Calculated properties

[r2SCAN meta-GGA] Co2NiAl3 (P-3m1): formation energy = -0.58 eV per atom
[r2SCAN meta-GGA] niobium (Pm-3n): mean surface energy of the equilibrium shape = 2.18 J/m², flatness of the equilibrium shape = 1, elongation of the equilibrium shape = 1, sphericity of the equilibrium shape = 0.98, formation energy of a 5 nm particle = 0.411 eV per atom; vs measured: Nb (Im-3m): mean surface energy = 2.1 J/m² (high temperature, near melting point)
[r2SCAN+U] K2CaOsO6 (Fm-3m): density = 4.70 g/cm³, energy above competing phases = -39 meV/atom
[r2SCAN meta-GGA] MgTaN2 (I41/amd): formation energy = -1.29 eV per atom